Formula  Space group  System  Theory  Remark  Result
w-aluminum nitride  -  silicon incorporated on the aluminum sublattice adjacent to titanium incorporated on the aluminum sublattice, charge -1, C1 symmetry, local vibrational mode: the only one, mainly a stretch of N-Si  HSE06 at r²SCAN's lattice  -  harmonic frequency 971 1/cm
hexagonal La2O3  P-3m1  N on O's site next to a vacancy of O, charge 0, spin 1/2, on the O site with 6 La at a mean 2.73 Å and the O site with 4 La at a mean 2.39 Å, about Cs symmetry, nucleus: La with 1 N at 2.33 Å and 5 O at 2.33 to 2.84 Å, 4.09 Å from the atom with the most spin, mean of 2 alike  DD-PBE0 on HSE06 geometries  -  N↑ − N↓ in the atom's Voronoi cell 0.115 electrons
Al(CH$_{3}$)$_{3}$F(a) + PtF$_{5}$(a) → Al(CH$_{3}$)$_{2}$F(a) + Pt(CH$_{3}$)F$_{5}$(a) on a Pt(111) surface  -  -  harmonic transition-state theory on r²SCAN+rVV10//rev-vdW-DF2  the same calculation in rev-vdW-DF2 missed its lab check on barriers; a bond is so stretched that an adsorbate may be little more than its pieces; only an estimate, as no saddle converged  log10 of the reverse rate constant in s⁻¹ at 300 °C, per site at unit coverages -3.9
Ge$_{4}$Se$_{3}$S  P$\bar{1}$  tellurium incorporated on the selenium sublattice, an ordered alloy, on the 2i site with 3 Ge neighbours at a mean 2.56 Å  r²SCAN+rVV10  -  net atomic charge of Te from Bader analysis, defect charge state 0 -0.39 e
chlorine transfer to the surface (Si$_{2}$Cl$_{6}$* → SiCl$_{2}$SiCl$_{3}$* + Cl*) on Si-terminated NbSi$_{2}$(10$\bar{1}$2) with an initial Si adatom density of 13.7 nm⁻²  -  1.53 nm² cell  rev-vdW-DF2  this method missed its lab check on clean surfaces' barriers; the layer has a lower arrangement that the search missed  reaction barrier measured from the adsorbed reactant 0.23 eV; energy of the activated complex relative to the reactant in the gas phase -0.38 eV
non-crystalline Hf$_{2}$Si$_{2}$O$_{5}$N$_{2}$  -  reaction Hf-O + NH3 → Hf-NH2 + H-O of one molecule with one Hf-O bond, at one 2.33 Å bond picked as typical, with the attacked Hf bonded to 5 O and 2 N, and the leaving O to 1 Si and 2 Hf at angles of 87° and 108° to the bond  r²SCAN on r²SCAN+rVV10 geometries  barely checked against measurements; a learned potential made the glass; other bonds change too; probably about 0.2 eV too low, to judge by coupled cluster on molecules; the search is unsure in glasses with a metal; includes the molecule's move from another atom, where it may react more easily; the attacked bond doesn't fully break  activation barrier ΔE‡ referenced to the molecule's most stable precursor state at the bond 1.44 eV
SiH(CH$_{3}$)$_{3}$* → Si(CH$_{3}$)$_{3}$* + H* step on ruthenium(0001) carrying 3.1 preadsorbed N,N'-dimethylacetamidinate (Me-amd) ligands per nm²  -  1.59 nm² cell, Me-amd: N,N'-dimethylacetamidinate  harmonic transition-state theory on RPBE//rev-vdW-DF2  the barrier may be too high, as the path starts above the reactants' lowest state; may be too fast, as any rise to the separated fragments isn't counted  log10 of the reactive sticking coefficient at 300 °C, neglecting site blocking by the layer -33.9
CH2CHCH adsorbed on Si-terminated IrSi(011) (axes b < a < c) precovered with 15.3 Si per nm²  -  1.57 nm² cell  rev-vdW-DF2  this method missed its lab check on clean surfaces; the surface itself rearranges; an adsorbed state may be short-lived; the layer is metastable  formation energy referenced to gas-phase CH$_{4}$ and H$_{2}$ 2.33 eV; adsorption energy penalty vs. the clean surface (positive = weaker binding) -0.04 eV